First-principles data

amorphous In-Ga-Zn oxide (In:Ga:Zn = 5:1:3), O atom (bonded to 3 In at 2.04 to 2.10 Å), defect-free, quenched sample 5
functional: r²SCAN
remark: such values missed their lab check; a learned potential made the glass
¹⁷O C_Q: 3.98 MHz
η (EFG): 0.27

amorphous InGaZnO_x (In/Ga/Zn molar ratio 1/4/1), O atom (bonded to 1 In and 2 Ga; 2.88 Å from the defect) at an O vacancy (charge 0; the missing O was bonded to 3 Ga; nearest metals Ga at 2.2 Å, Ga at 2.3 Å, Ga at 2.3 Å, Zn at 2.8 Å and Ga at 3.1 Å)
functional: HSE06 on r²SCAN geometries
remark: such values missed their lab check; a learned potential made the glass; includes a lasting rearrangement of the glass
¹⁷O C_Q: 6.45 MHz

amorphous In-Ga-Zn oxide (In:Ga:Zn = 3:1:1), O atom (neighbours Zn at 2.07 Å (which has 4 O), In at 2.10 Å (5 O), In at 2.27 Å (4 O), In at 2.29 Å (6 O); 1.7 Å from the defect) at an O vacancy (charge +2; the missing O was bonded to 2 In and 2 Zn; nearest metals In at 2.0 Å, In at 2.2 Å, Zn at 2.6 Å, Zn at 2.9 Å and Zn at 3.1 Å)
functional: LAK on r²SCAN geometries
remark: such values missed their lab check; a learned potential made the glass; includes a lasting rearrangement of the glass
¹⁷O C_Q: 1.40 MHz
η (EFG): 0.83

In-Ga-O in the amorphous phase (In:Ga at. ratio 1:5), O atom (bonded to 3 Ga; 2.66 Å from the defect) at an O vacancy holding one H (charge -1; as H on metal; the missing O was bonded to 1 In and 2 Ga; nearest metals Ga at 1.4 Å, Ga at 1.6 Å, In at 2.4 Å, Ga at 2.8 Å and Ga at 3.4 Å)
functional: r²SCAN
remark: such values missed their lab check; a learned potential made the glass; metals trap two of the electrons, and in HSE06 such forms are almost never as stable as charge +1
¹⁷O C_Q: 5.56 MHz
η (EFG): 0.67

In-Zn-O in the amorphous phase (In:Zn at. ratio 5:1), O atom (bonded to 3 In and 1 Zn; 2.59 Å from the defect) at an O vacancy holding one H (charge +1; as H on metal; the missing O was bonded to 2 In and 1 Zn; nearest metals Zn at 1.9 Å, In at 2.2 Å, In at 2.6 Å, Zn at 2.7 Å and In at 3.3 Å)
functional: HSE06 on r²SCAN geometries
remark: such values missed their lab check; a learned potential made the glass; includes a lasting rearrangement of the glass; the sign means little, as η is near 1
¹⁷O C_Q: -0.72 MHz

amorphous InGaZnO_x (In/Ga/Zn molar ratio 2/3/1), O atom (bonded to 1 In, 1 Ga and 1 Zn; to 2 In, 1 Ga and 1 Zn without the defect; 2.61 Å from the defect) at interstitial H (charge -1; as a hydroxyl; nearest metals Zn at 2.4 Å, In at 2.5 Å, In at 2.5 Å, Ga at 2.7 Å and Ga at 2.7 Å)
functional: r²SCAN
remark: such values missed their lab check; a learned potential made the glass; metals trap two of the electrons, and in HSE06 such forms are almost never as stable as charge +1
¹⁷O C_Q: 4.57 MHz
η (EFG): 0.75

Ga-Zn-O in the amorphous phase (Ga:Zn at. ratio 2:1), O atom (bonded to 2 Ga and 2 Zn; to 1 Ga and 2 Zn without the defect; 3.72 Å from the defect) at interstitial H (charge +1; as a hydroxyl; nearest metals Ga at 2.3 Å, Zn at 2.4 Å, Ga at 2.5 Å, Ga at 2.5 Å and Zn at 2.6 Å)
functional: r²SCAN
remark: such values missed their lab check; a learned potential made the glass
¹⁷O C_Q: -3.48 MHz
η (EFG): 0.71

In-Zn-O in the amorphous phase (In:Zn at. ratio 1:5), O atom (bonded to 1 In and 3 Zn; 2.67 Å from the defect) at interstitial H (charge -1; as H on metal; nearest metals Zn at 1.6 Å, Zn at 1.7 Å, Zn at 2.4 Å, Zn at 2.5 Å and In at 3.1 Å)
functional: LAK on r²SCAN geometries
remark: such values missed their lab check; a learned potential made the glass; usually not the lowest form at this charge
¹⁷O C_Q: 2.70 MHz

amorphous In-Ga oxide (In:Ga = 3:1), O atom (bonded to 3 In and 1 Ga; 3.77 Å from the defect) at interstitial H (charge -1; as H on metal; nearest metals In at 1.8 Å, In at 1.9 Å, In at 2.9 Å, In at 3.2 Å and In at 3.3 Å)
functional: LAK on r²SCAN geometries
remark: such values missed their lab check; a learned potential made the glass; usually not the lowest form at this charge; the sign means little, as η is near 1
¹⁷O C_Q: -1.56 MHz

amorphous InGaZnO4, O atom (bonded to 1 Ga and 3 Zn; 3.83 Å from the defect) at an O vacancy holding one H (charge -1; as H on metal; the missing O was bonded to 2 In, 1 Ga and 1 Zn; nearest metals In at 1.8 Å, Zn at 1.9 Å, Ga at 2.3 Å, In at 2.6 Å and Zn at 3.0 Å)
functional: LAK on r²SCAN geometries
remark: such values missed their lab check; a learned potential made the glass; it may ionize in a larger cell; metals trap two of the electrons, and in HSE06 such forms are almost never as stable as charge +1
¹⁷O C_Q: 4.72 MHz

In-Zn-O in the amorphous phase (In:Zn at. ratio 2:1), O atom (bonded to 4 In at 2.08 to 2.33 Å), defect-free, quenched sample 4
functional: r²SCAN
remark: such values missed their lab check; a learned potential made the glass
¹⁷O C_Q: 1.82 MHz
η (EFG): 0.64

amorphous InGaZnO_x (In/Ga/Zn molar ratio 5/1/6), O atom (bonded to 2 In and 1 Ga; 3.07 Å from the defect) at an O vacancy (charge 0; the missing O was bonded to 2 In and 2 Zn; nearest metals In at 1.8 Å, In at 1.9 Å, Zn at 2.0 Å, Zn at 2.6 Å and Ga at 3.7 Å)
functional: LAK on r²SCAN geometries
remark: such values missed their lab check; a learned potential made the glass
¹⁷O C_Q: 4.29 MHz

Ga2O3 in the amorphous phase, O atom (bonded to 3 Ga at 1.89 to 2.07 Å), defect-free, quenched sample 6
functional: r²SCAN
remark: such values missed their lab check; a learned potential made the glass
¹⁷O C_Q: 4.46 MHz
η (EFG): 0.28

Ga-Zn-O in the amorphous phase (Ga:Zn at. ratio 1:1), O atom (bonded to 2 Ga and 2 Zn; 2.97 Å from the defect) at interstitial H (charge -1; as a hydroxyl; nearest metals Zn at 2.4 Å, Zn at 2.5 Å, Ga at 2.6 Å, Ga at 2.7 Å and Zn at 2.7 Å)
functional: HSE06 on r²SCAN geometries
remark: such values missed their lab check; a learned potential made the glass; metals trap two of the electrons; includes a lasting rearrangement of the glass
¹⁷O C_Q: 2.73 MHz

In-Ga-O in the amorphous phase (In:Ga at. ratio 2:1), O atom (bonded to 3 In; 1.80 Å from the defect) at interstitial H (charge +1; as a hydroxyl; nearest metals In at 2.5 Å, In at 2.5 Å, In at 2.8 Å, In at 3.0 Å and In at 3.1 Å)
functional: LAK on r²SCAN geometries
remark: such values missed their lab check; a learned potential made the glass; the sign means little, as η is near 1
¹⁷O C_Q: -2.51 MHz

amorphous In-Ga-Zn oxide (In:Ga:Zn = 3:1:2), O atom (bonded to 2 In and 2 Zn; 3.23 Å from the defect) at interstitial H (charge +1; as a hydroxyl; nearest metals In at 2.4 Å, In at 2.4 Å, Ga at 2.4 Å, Zn at 2.6 Å and Zn at 3.2 Å)
functional: LAK on r²SCAN geometries
remark: such values missed their lab check; a learned potential made the glass
¹⁷O C_Q: -2.15 MHz